DFT results

When the recoil ejection of O from the surface of reconstructed clean m-HfO2(001) surface (oxygen at a depth of 1.59 Å from the slab's highest atom, attached through 3 O–Hf bonds, recoiling perpendicularly outward, 0 K, 1.06 nm² cell) is calculated with HSE06 on r2SCAN geometries (remark: not checked against measurements), the frozen-atom removal energy (to take neutral O far away with every atom frozen) is 9.49 eV.